{"compound": "InGaAlSb3", "space_group": "P3m1, no. 156", "system": "uniaxial strain ε = +2.25% along [1-100]", "method": "r2SCAN", "energy relative to the unstrained cell [meV/atom]": 3.657, "uniaxial stress, positive in tension [GPa]": 1.673}